rev-vdW-DF2 gives Zn atom adsorbed on the W(110) surface a nearest-neighbour Zn_ads–W_surf distance of 2.62 Å.